vdW-DF-cx predicts that a (010)-oriented surface of RhMo2Ta3 in Cmmm, orthorhombic (film thickness 20.1 Å) (remark: doubtful: it includes the strain energy of another functional's geometry) has a specific surface energy of 3.67 J m-2.
SevenNet-0 (machine-learned potential) predicts that a (110)-oriented surface of Pt5Ti3 in P4/mmm, tetragonal (film thickness 9.3 Å) has a specific surface energy of 0.98 J m-2.
r2SCAN meta-GGA gives a (001)-oriented surface of NaHF2 in Pnnm, orthorhombic (film thickness 6.9 Å) a specific surface energy of 0.37 J m-2.
PET-OMat-S (machine-learned potential) gives a (10-10)-oriented surface of Co3Mn2Ge in P-3m1, trigonal (film thickness 6.9 Å) a specific surface energy of 2.39 J m-2.
HISS+SOC predicts that a (11-20)-oriented surface of AuLiC2 in P-6m2, hexagonal (film thickness 5.6 Å) (remark: doubtful: it includes the strain energy of another functional's geometry) has a specific surface energy of 0.27 J m-2.
SG4 gives a (11-20)-oriented surface of AlCu3Ag4 in R3m, rhombohedral (film thickness 7.0 Å) (remark: doubtful: it includes the strain energy of another functional's geometry) a specific surface energy of 1.26 J m-2.
r2SCAN meta-GGA gives a (11-20)-oriented surface of CuCoSr2P2 in P-6m2, hexagonal (film thickness 5.9 Å) a specific surface energy of 0.96 J m-2.
WC predicts that a (110)-oriented surface of MoTa3Si2 in Fmm2, orthorhombic (film thickness 8.7 Å) (remark: doubtful: it includes the strain energy of another functional's geometry) has a specific surface energy of 2.62 J m-2.
HSE12s gives the (11-20) surface of HfZrBiSb in P-3m1 (6.2 Å film) (remark: doubtful: it includes the strain energy of another functional's geometry) a specific surface energy of 1.18 J m-2.
r2SCAN+SOC predicts that the (110) surface of RuPtZnAl in F-43m (8.5 Å film) has a specific surface energy of 2.10 J m-2.
TM predicts that a (100)-oriented surface of AuCuLaGe2 in I-4m2, tetragonal (film thickness 6.4 Å) (remark: doubtful: it includes the strain energy of another functional's geometry) has a specific surface energy of 1.47 J m-2.
MACE-MPA-0 (machine-learned potential) gives a (100)-oriented surface of TiGeO4 in I-4m2, tetragonal (film thickness 5.6 Å) a specific surface energy of 0.71 J m-2.
DFT-LDA gives a (11-20)-oriented surface of HgCaI2 in R-3m, rhombohedral (film thickness 6.6 Å) (remark: doubtful: it includes the strain energy of another functional's geometry) a specific surface energy of 0.23 J m-2.
HSE06 hybrid DFT predicts that a (101)-oriented surface of Pt2La2Ca in P4/mbm, tetragonal (film thickness 14.4 Å) (remark: doubtful: it includes the strain energy of another functional's geometry) has a specific surface energy of 0.98 J m-2.
r2SCAN meta-GGA predicts that a (11-20)-oriented surface of BeRb4P2 in R-3m, rhombohedral (film thickness 8.6 Å) has a specific surface energy of 0.33 J m-2.
SevenNet-0 (machine-learned potential) predicts that the (100) surface of TaRh in Pmma (6.8 Å film) has a specific surface energy of 1.87 J m-2.
MACE-MPA-0 (machine-learned potential) gives a (0001)-oriented surface of Ir3La8 in R-3, rhombohedral (film thickness 12.2 Å) a specific surface energy of 0.61 J m-2.
DFT (PBEsol) gives a (001)-oriented surface of NiVGe in Pnma, orthorhombic (film thickness 7.0 Å) a specific surface energy of 2.34 J m-2.
HISS predicts that a (010)-oriented surface of CrSrBaO4 in P2_1/m, monoclinic (film thickness 11.5 Å) (remark: doubtful: it includes the strain energy of another functional's geometry) has a specific surface energy of 0.50 J m-2.
DFT (PBEsol) gives a (10-10)-oriented surface of Fe2Ge in P-62m, hexagonal (film thickness 5.7 Å) a specific surface energy of 2.15 J m-2.
MS0 gives a (010)-oriented surface of SnRbCl3 in Amm2, orthorhombic (film thickness 7.6 Å) (remark: doubtful: it includes the strain energy of another functional's geometry) a specific surface energy of 0.00 J m-2.
BEEF-vdW predicts that a (100)-oriented surface of Au2Zr in I4/mmm, tetragonal (film thickness 3.5 Å) (remark: doubtful: it includes the strain energy of another functional's geometry) has a specific surface energy of 1.51 J m-2.
DFT-LDA predicts that the (111) surface of CuSn2 in Fm-3m (11.1 Å film) (remark: doubtful: it includes the strain energy of another functional's geometry) has a specific surface energy of 0.65 J m-2.
r2SCAN meta-GGA gives a (100)-oriented surface of NiEu2BaO5 in Immm, orthorhombic (film thickness 3.8 Å) (remark: doubtful: the cell isn't fully relaxed) a specific surface energy of 1.06 J m-2.
r2SCAN meta-GGA gives the (010) surface of Ba2ZnNAs in P21/m (6.2 Å film) a specific surface energy of 0.88 J m-2.
r2SCAN meta-GGA predicts that a (10-10)-oriented surface of RhZnF6 in R-3, rhombohedral (film thickness 4.3 Å) has a specific surface energy of 0.62 J m-2.
r2SCAN meta-GGA gives a (110)-oriented surface of PbClBr in Pnma, orthorhombic (film thickness 5.9 Å) a specific surface energy of 0.16 J m-2.
r2SCAN meta-GGA predicts that a (110)-oriented surface of GaHf3N in Cmcm, orthorhombic (film thickness 9.5 Å) has a specific surface energy of 2.35 J m-2.
DFT (PBEsol) gives the (100) surface of Mg3SnSe4 in I-42m (6.1 Å film) a specific surface energy of 0.64 J m-2.
r2SCAN+SOC gives a (100)-oriented surface of CuRhSe4 in P2/m, monoclinic (film thickness 9.6 Å) (remark: doubtful: it includes the strain energy of another functional's geometry) a specific surface energy of 0.48 J m-2.
r2SCAN meta-GGA gives a (110)-oriented surface of ZnCuScMg in F-43m, cubic (film thickness 4.5 Å) a specific surface energy of 1.26 J m-2.
HSE06 hybrid DFT gives a (10-10)-oriented surface of Ti6BP2 in P-62m, hexagonal (film thickness 22.6 Å) (remark: doubtful: it includes the strain energy of another functional's geometry) a specific surface energy of 2.53 J m-2.